Simulation summary

crystal & space group & system & method & largest lasting moment of a d shell in the paramagnet [μB] & largest instantaneous moment of a d shell [μB] \\
\hline
ScCoNiGa & F$\bar{4}$3m & Sc-site Mn, 1 in 8 & PBEsol+DMFT & 3.283 & 3.498 \\
Sc$_{12}$FeAl$_{3}$ & P4/mmm & - & PBEsol+DMFT & 1.854 & 2.421 \\